DFT results

When an Y2TeSe2(010) slab (space group Immm, No. 71) is calculated with r²SCAN+rVV10, the surface energy is 0.51 J/m2.